DFT results

CsNiO2 (space group C2/m) | hybrid DFT (HSE06) | computed band gap: 3.00 eV
AmVS3 (space group Pnma) | hybrid DFT (HSE06) | computed band gap: 0.48 eV
FrWF6 (space group C2/c) | hybrid DFT (HSE06) | computed band gap: 2.15 eV
BaPt(PO4)2 (space group C2/m) | hybrid DFT (HSE06) | computed band gap: 3.43 eV
Ca2MnNi3As4 (space group P-4m2) | hybrid DFT (HSE06) | computed band gap: 0.00 eV
YPaS4 (space group C2/m) | r2SCAN+rVV10 | computed band gap: 1.61 eV
Ti2PtSi2 (space group C2/m) | DFT (r2SCAN) | computed band gap: 0.00 eV
KTcH2Br8 (space group P-1) | hybrid DFT (HSE06) | computed band gap: 1.38 eV
Ca3V2Cu2P4 (space group P-3m1) | hybrid DFT (HSE06) | computed band gap: 0.00 eV
Y2P (space group R-3m) | r2SCAN+rVV10 | computed band gap: 0.00 eV
ordered Ta0.5Nb0.5Ga (space group Pmc21) | DFT (r2SCAN) | computed band gap: 0.00 eV
CeCuGeH (space group P-3m1) | hybrid DFT (HSE06) | computed band gap: 0.00 eV